Simulation summary

1. Ba3GdInS6 (R-3c): r2SCAN with spin–orbit coupling orbital moments (spins along c, Gd) 0.013 μB, orbital moments (spins along a, Gd) 0.019 μB
2. YFePt6 (P4/mmm): r2SCAN with spin–orbit coupling orbital moments (spins along c, Fe) 0.071 μB, orbital moments (spins along a, Fe) 0.057 μB
3. Mo5CoRh6 (Immm): r2SCAN with spin–orbit coupling orbital moments (spins along b, Co) 0.086 μB
4. BaAc2MnS5 (I4/mcm): r2SCAN with spin–orbit coupling orbital moments (spins along c, Mn) 0.006 μB, orbital moments (spins along a, Mn) 0.008 μB
5. TaFe2Pd9 (P4/mmm): r2SCAN with spin–orbit coupling orbital moments (spins along c, Fe) 0.061 μB, orbital moments (spins along a, Fe) 0.065 μB
6. Ca5MnPb3 (P63/mcm): r2SCAN with spin–orbit coupling orbital moments (spins along c, Mn) 0.026 μB, orbital moments (spins along a, Mn) 0.037 μB
7. LaCoNi (P-6m2): r2SCAN with spin–orbit coupling orbital moments (spins along [120], La) -0.007 μB, orbital moments (spins along a, La) 0.004 μB
8. ScFeC2 (Amm2): r2SCAN with spin–orbit coupling orbital moments (spins along a, Fe) 0.022 μB, orbital moments (spins along c, Sc) -0.005 μB, orbital moments (spins along c, Fe) 0.035 μB
9. AgBiMnCl6 (P-31c): r2SCAN with spin–orbit coupling orbital moments (spins along c, Mn) 0.005 μB, orbital moments (spins along [1 −1 0], Mn) 0.005 μB
10. MnFe2Rh (I-4m2): r2SCAN with spin–orbit coupling orbital moments (spins along c, Mn) 0.016 μB, orbital moments (spins along c, Rh) 0.036 μB, orbital moments (spins along a, Mn) 0.019 μB, orbital moments (spins along a, Rh) 0.041 μB
11. VCrMn3 (Cmcm): r2SCAN with spin–orbit coupling orbital moments (spins along b, Cr) -0.017 μB, orbital moments (spins along a, Cr) -0.016 μB
12. Hf2Fe3Si4 (Cmce): r2SCAN with spin–orbit coupling orbital moments (spins along a, Hf) -0.006 μB, orbital moments (spins along c, Hf) -0.007 μB
13. MnFe (P4/mmm): r2SCAN with spin–orbit coupling orbital moments (spins along c, Mn) 0.005 μB, orbital moments (spins along c, Fe) 0.046 μB, orbital moments (spins along a, Mn) 0.009 μB, orbital moments (spins along a, Fe) 0.047 μB
14. RhPd8Au2 (C2/m): r2SCAN with spin–orbit coupling orbital moments (spins along [3 0 −1], Rh) 0.107 μB, orbital moments (spins along [3 0 −1], Au) 0.045 μB, orbital moments (spins along b, Rh) 0.113 μB
15. YTaFe (P4/nmm): r2SCAN with spin–orbit coupling orbital moments (spins along a, Y) -0.017 μB
16. MoCrIr2 (I4/mmm): r2SCAN with spin–orbit coupling orbital moments (spins along c, Mo) 0.002 μB
17. hauerite (manganese disulfide): r2SCAN with spin–orbit coupling orbital moments (spins along c, Mn) 0.006 μB, orbital moments (spins along a, Mn) 0.006 μB
18. MgCoCrS4 (Imma): r2SCAN with spin–orbit coupling orbital moments (spins along b, Cr) -0.017 μB, orbital moments (spins along a, Cr) -0.016 μB
19. ScMnB4 (Pbam): r2SCAN with spin–orbit coupling orbital moments (spins along c, Mn) 0.019 μB, orbital moments (spins along b, Mn) -0.001 μB
20. Mn2Co2NiPtGa2 (P-4m2): r2SCAN with spin–orbit coupling orbital moments (spins along c, Mn) 0.024 μB, orbital moments (spins along a, Mn) 0.025 μB
21. MnVS4 (C2/m): r2SCAN with spin–orbit coupling orbital moments (spins along [0.10 0 1], Mn) 0.002 μB, orbital moments (spins along b, Mn) 0.002 μB
22. Fe4Ga (I4/m): r2SCAN with spin–orbit coupling orbital moments (spins along c, Fe) 0.051 μB, orbital moments (spins along a, Fe) 0.057 μB
23. TiCo2Au (P4/mmm): r2SCAN with spin–orbit coupling orbital moments (spins along c, Ti) -0.037 μB, orbital moments (spins along c, Co) 0.045 μB, orbital moments (spins along a, Ti) -0.016 μB, orbital moments (spins along a, Co) 0.038 μB, orbital moments (spins along a, Au) -0.011 μB
24. NiRh3 (Pmmm): r2SCAN with spin–orbit coupling orbital moments (spins along b, Ni) 0.064 μB
25. Y2CoRuZn (Imm2): r2SCAN with spin–orbit coupling orbital moments (spins along a, Y) 0.002 μB, orbital moments (spins along a, Ru) 0.027 μB, orbital moments (spins along b, Y) -0.003 μB, orbital moments (spins along b, Ru) 0.027 μB
26. Nb2FePt9 (P4/mmm): r2SCAN with spin–orbit coupling orbital moments (spins along c, Fe) 0.057 μB, orbital moments (spins along b, Fe) 0.078 μB
27. Fe2Rh4InAl (P4/mmm): r2SCAN with spin–orbit coupling orbital moments (spins along c, Rh) 0.032 μB, orbital moments (spins along a, Rh) 0.034 μB
28. TiFeNiPt (Pmmm): r2SCAN with spin–orbit coupling orbital moments (spins along c, Ti) -0.015 μB, orbital moments (spins along c, Fe) 0.057 μB, orbital moments (spins along c, Ni) -0.002 μB, orbital moments (spins along b, Ti) -0.011 μB, orbital moments (spins along b, Fe) 0.063 μB
29. MnRhAu2 (I-4m2): r2SCAN with spin–orbit coupling orbital moments (spins along c, Mn) 0.010 μB, orbital moments (spins along a, Mn) 0.011 μB
30. CoNiPd2 (P4/mmm): r2SCAN with spin–orbit coupling orbital moments (spins along c, Pd) 0.040 μB, orbital moments (spins along a, Pd) 0.032 μB
31. RhPt4Cu7 (P-3m1): r2SCAN with spin–orbit coupling orbital moments (spins along a, Rh) 0.050 μB
32. Zr6MnP2 (P-62m): r2SCAN with spin–orbit coupling orbital moments (spins along c, Mn) -0.004 μB, orbital moments (spins along [120], Mn) -0.008 μB